| Compound | System | Method | Remark | Vertical level above valence band of monoclinic ZrO2 (charge 0 to +1) [eV] | Relaxation energy after the vertical transition (charge 0 to +1) [eV] | Mass-weighted displacement ΔQ between the charge states (+1/0) [amu^½ Å] |
|---|---|---|---|---|---|---|
| interstitial H near the interface of monoclinic ZrO2(001) on amorphous SiO2 | 0.1 Å into the amorphous SiO2 from interface 1, bonded to 1 O at charge +1, bonded to 1 Si + 1 Zr at charge -1 | HSE06 | one site in one model; one charge is only metastable; the H stays a proton, with its electrons on the stack's own atoms; a charge may be bound only by the small cell; this method missed its lab check; includes rebonding | 3.70 | 1.52 | 7.4 |